Simulation summary

Within GGA-PBEsol, NbPt4S6Se4 [P3m1] (+2.4% uniaxial strain along [11-20]) is found to have a DOS within ~0.4 eV of EF of 0.244 states/eV per atom.
K2AgMnBr6 [C2/m] (spins ferromagnetic) was studied in r²SCAN, where its lattice parameter along the a axis equals 12.78 angstrom, its length of lattice vector b equals 7.439 angstrom, its cell length c equals 7.591 angstrom, its calculated density equals 4.058 g/cm^3, its average distance from each atom to its closest neighbor equals 2.741 angstrom and its β (conventional cell) equals 125.2 deg.